Calculated properties

Compound; Space group; Method; Remark; Result
BaCuZnAl; No. 160; PET-MAD-S 1.6 (machine-learned potential); -; "elastic tensor component C44 13.55 GPa; polycrystalline Poisson's ratio ν (Hill average) 0.287; isotropic aggregate V_P 3.999 km s⁻¹; shear sound speed (polycrystalline) 2.186 km s⁻¹; Debye characteristic temperature from elastic data 250.6 K"
Cr7Al2; No. 164; PET-OMat-S (machine-learned potential); -; "elastic tensor component C44 77.07 GPa; polycrystalline Poisson's ratio ν (Hill average) 0.175; isotropic aggregate V_P 5.853 km s⁻¹; shear sound speed (polycrystalline) 3.673 km s⁻¹; Debye characteristic temperature from elastic data 519.4 K"
HfTiMoNi; No. 99; PET-OMat-S (machine-learned potential); -; "elastic tensor component C44 33.68 GPa; polycrystalline Poisson's ratio ν (Hill average) 0.365; isotropic aggregate V_P 4.650 km s⁻¹; shear sound speed (polycrystalline) 2.144 km s⁻¹; Debye characteristic temperature from elastic data 285.5 K"
Ca2HgNAs; No. 123; PET-OMAD-S (machine-learned potential); -; "elastic tensor component C44 41.59 GPa; polycrystalline Poisson's ratio ν (Hill average) 0.243; isotropic aggregate V_P 4.477 km s⁻¹; shear sound speed (polycrystalline) 2.608 km s⁻¹; Debye characteristic temperature from elastic data 318.3 K"
CdIn4P4Se; No. 160; MACE-MPA-0 (machine-learned potential); -; "elastic tensor component C44 19.14 GPa; polycrystalline Poisson's ratio ν (Hill average) 0.329; isotropic aggregate V_P 4.430 km s⁻¹; shear sound speed (polycrystalline) 2.238 km s⁻¹; Debye characteristic temperature from elastic data 248.4 K"
TaMo3; No. 123; PET-OMAD-S (machine-learned potential); -; "elastic tensor component C44 67.80 GPa; polycrystalline Poisson's ratio ν (Hill average) 0.343; isotropic aggregate V_P 5.341 km s⁻¹; shear sound speed (polycrystalline) 2.614 km s⁻¹; Debye characteristic temperature from elastic data 348.1 K"
Ti3Ir2In3; No. 189; SevenNet-l3i5 (machine-learned potential); -; "elastic tensor component C44 29.09 GPa; polycrystalline Poisson's ratio ν (Hill average) 0.393; isotropic aggregate V_P 3.830 km s⁻¹; shear sound speed (polycrystalline) 1.609 km s⁻¹; Debye characteristic temperature from elastic data 206.8 K"
Cs2PbSe2O8; No. 166; MACE-MPA-0 (machine-learned potential); -; "elastic tensor component C44 5.97 GPa; polycrystalline Poisson's ratio ν (Hill average) 0.364; isotropic aggregate V_P 2.294 km s⁻¹; shear sound speed (polycrystalline) 1.061 km s⁻¹; Debye characteristic temperature from elastic data 132.3 K"
TaNi2Cu; No. 119; SevenNet-l3i5 (machine-learned potential); -; "elastic tensor component C44 67.63 GPa; polycrystalline Poisson's ratio ν (Hill average) 0.389"
MoTiSiC3; No. 156; MACE-MPA-0 (machine-learned potential); doubtful: the cell is unstable against strain in DFT; "elastic tensor component C44 30.31 GPa; polycrystalline Poisson's ratio ν (Hill average) 0.347; isotropic aggregate V_P 6.863 km s⁻¹; shear sound speed (polycrystalline) 3.324 km s⁻¹; Debye characteristic temperature from elastic data 486.3 K"
ordered Cd0.8Hg0.2Te; No. 160; PET-MAD-S 1.6+D3(BJ) (machine-learned potential); -; "elastic tensor component C44 9.15 GPa; polycrystalline Poisson's ratio ν (Hill average) 0.379; isotropic aggregate V_P 2.963 km s⁻¹; shear sound speed (polycrystalline) 1.309 km s⁻¹; Debye characteristic temperature from elastic data 135.0 K"
Na2Ca2AsP; No. 115; PET-OMat-S (machine-learned potential); -; "elastic tensor component C44 20.13 GPa; polycrystalline Poisson's ratio ν (Hill average) 0.227; isotropic aggregate V_P 5.220 km s⁻¹; shear sound speed (polycrystalline) 3.101 km s⁻¹; Debye characteristic temperature from elastic data 340.6 K"